r2SCAN gives PPd6Y2 [No. 225] an average Bader charge of Y of 1.83 e, an average Bader charge of Pd of -0.60 e and an average Bader charge of P of -0.04 e. HSE06 predicts that F2InMoO [No. 123] has a calculated band gap Eg of 1.31 eV.